crystal, system, functional, remark, result
gaseous EtSH, name: ethanethiol, PBE0-D3(BJ)//ωB97X-D3(BJ), -, vertical IP 9.15 eV; adiabatic IE 9.05 eV
clean TiN(100) surface, "2,2,6,6-tetramethyl-3,5-heptanedione (enol) adsorbed, 1.78 nm² of surface per supercell", transition-state theory on r2SCAN+rVV10, not checked against measurements, Arrhenius parameter E_a of molecular desorption at 250 °C 2.34 eV; base-10 logarithm of the Arrhenius A factor for non-dissociative desorption in s⁻¹ at 250 °C 19.7; log10(k_des/s⁻¹) for molecular desorption at 150 °C -8.2; log10(k_des/s⁻¹) for molecular desorption at 250 °C -2.8; log10(k_des/s⁻¹) for molecular desorption at 350 °C 0.8; log10(k_des/s⁻¹) for molecular desorption at 450 °C 3.4
β-silicon nitride, "point defect Au_Si, charge -2, spin 1/2, about C1 symmetry, nucleus: N with 2 Si at 1.65 Å and 1 Au at 2.04 Å, 2.04 Å from the atom with the most spin", r2SCAN on HSE06 geometries, in a test radical the isotropic part was over 25% off the all-electron value, ¹⁴N isotropic hyperfine coupling constant 16.5 MHz; axial part b of the ¹⁴N hyperfine interaction (A∥ = a_iso + 2b) 4.21 MHz
"freestanding (101)-oriented HfO2 thin film 8 cation layers thick, cut from the ferroelectric orthorhombic Pca2_1 phase", "36 Å² surface cell, each face with 1 O replaced at 2 Cl per O, polar along [001], faces identified by polarization as cut", r2SCAN+rVV10, "not checked against measurements; the film left that phase as it relaxed, and what it became depends on the search", mean cation q_Bader (cation layer 1 from the +P face) 2.59 e; mean cation q_Bader (cation layer 2 from the +P face) 2.64 e; mean cation q_Bader (cation layer 3 from the +P face) 2.66 e; mean cation q_Bader (cation layer 4 from the +P face) 2.66 e; mean cation q_Bader (cation layer 5 from the +P face) 2.66 e; mean cation q_Bader (cation layer 6 from the +P face) 2.66 e
amorphous InGaZnO4, "O atom (neighbours Ga at 1.89 Å (which has 4 O), Ga at 1.90 Å (4 O), In at 2.28 Å (6 O)), defect-free, quenched sample 5", r2SCAN, not checked against measurements; a learned potential made the glass, initial-state O 1s core-level shift (CLS) from the mean O binding energy in the defect-free film 0.25 eV
low-cristobalite SiO2 (101) facet terminated by single silanols at 4.9/nm², "Hf atom (bonded to 4 F, and to 2 O of the surface) of intact adsorbed HfF4, surface coverage 0.61 nm⁻²", PBEsol ΔSCF on r2SCAN+rVV10 geometries, "its lab check passed, but had no case like this; its calibration, in a metal, may not carry over; less sure for a transition metal in a compound", Hf 4f7/2 XPS peak position on a binding-energy scale zeroed at the adsorbate-free surface's vacuum level and calibrated with one measured line 23.22 eV
Hf(CH3)Cp adsorbed on Si-terminated HfSi(210) (axes b < c < a), -, r2SCAN+rVV10//rev-vdW-DF2, the same calculation in rev-vdW-DF2 missed its lab check, "formation energy relative to Hf(s), CH4(g) and H2(g) 4.40 eV"
the aqueous half-reaction [VOF2(H2O)3]⁺ + H⁺ + e⁻ ⇌ [VF2(OH)(H2O)3]⁺, -, PBE0-D3(BJ)/SMD//B3LYP-D4 with no outer waters, the same calculation in ωB97M-V/SMD missed its lab check; the method's mean absolute error on like measurements is 0.38 V, standard electrode potential vs SHE 1.08 V